Computed values

Crystal; Space group; Method; Result; expt.
LiFeF₆; R3̄; r2SCAN+U; E_form -2.2 eV atom⁻¹; -
CrB₃S₆; R3̄; r²SCAN; "maximum local magnetic moment 2.73 Bohr magnetons; saturation magnetic polarisation Js 0.00 T; magnetic energy difference ΔE = E_other − EFM (lowest-energy other order) -11 meV per magnetic atom"; -
HeCoF₃; I4₁/a; r2SCAN+U; V/N 14 A^3/atom; -
Rb2AgTaSe4; Fddd; r2SCAN+rVV10; E_form -1.1 eV atom⁻¹; -
NaLiSiF6; P312; HSE06; V/N 12 A^3/atom; -
Ca₂CoFeO₆; P2₁/c; HSE06; Eg^HSE06 0.57 eV; -
RbTi(SO₄)₂; C2/m; r²SCAN; "density 2.84 g/cm3; decomposition energy ΔEd (compound minus competing phases) 35 meV/atom; cohesive energy of the solid 4.85 eV atom⁻¹"; -
CoIr3; Pm-3m; r²SCAN; "maximum local magnetic moment 2.04 Bohr magnetons; saturation magnetic polarisation Js 0.00 T; Fermi-level spin polarization magnitude 0.0 %; magnetic energy difference ΔE = E_other − EFM (lowest-energy other order) -55.5 meV per magnetic atom"; -
TiCrSi; P4/nmm; r²SCAN; E_form -0.5 eV atom⁻¹; -
NaAuF4; I4/mcm; HSE06; "calculated min. direct gap 4.45 eV; density 5.70 g/cm3; decomposition energy ΔEd (compound minus competing phases) -85 meV/atom"; density = 5.88 g/cm³ (KBrF4 type, powder, X-ray density)
CeCoZn; Pnma; r²SCAN; "density 8.43 g/cm3; cohesive energy of the solid 3.57 eV atom⁻¹; DOS at the Fermi level 0.81 per eV per atom"; -
AgBe₂BSe₄; I4̄2m; HSEsol; net magnetic moment μ 0.0 μ_B/atom; -
CsAlCl4; I-4; DD-r2SCANH with spin-orbit coupling; DD-r2SCANH minimum direct gap minus fundamental gap 0.21 eV; -
Cs₂TiBr₆; Fm3̄m; HSE06; calculated min. direct gap 2.74 eV; -
CrOF; I4₁md; r2SCAN+rVV10; "density 3.96 g/cm3; decomposition energy ΔEd (compound minus competing phases) 217 meV/atom; cohesive energy of the solid 5.05 eV atom⁻¹"; -
KHg₂In₂; I4/mmm; r²SCAN; V/N 29 A^3/atom; -
LiCrVO₄; P2/m; r2SCAN+U; E_form -2.3 eV atom⁻¹; -
La₅CoSi₄; P1̄; r²SCAN; net magnetic moment μ 0.0 μ_B/atom; -
KMn₄NCl₆; Pma2; r2SCAN+U; E_form -1.4 eV atom⁻¹; -
NaIrIn4; Fmmm; r²SCAN; net magnetic moment μ 0.0 μ_B/atom; -
AgReO₄; I4̄2m; HSE06; calculated min. direct gap 3.25 eV; -
Rb₃Mn₂P₂Cl; I4mm; r2SCAN+rVV10; net magnetic moment μ 0.0 μ_B/atom; -
Cs4Pb4Sn5; I4mm; PBE; calculated band-gap energy 1.4 eV; -
BaCuScTe₃; Cmcm; r²SCAN; "density 5.88 g/cm3; decomposition energy ΔEd (compound minus competing phases) -26 meV/atom; cohesive energy of the solid 4.16 eV atom⁻¹"; -